Simulation summary

MnFeNi (110) surface [I4mm], t_film = 3.4 Å | GGA-PBEsol | work function 4.53 eV
Cd2ZnS3 [F222] | GGA-PBEsol (remark: doubtful) | mean electronic relative permittivity 6.342 | long-wavelength refractive index (mean over directions) 2.518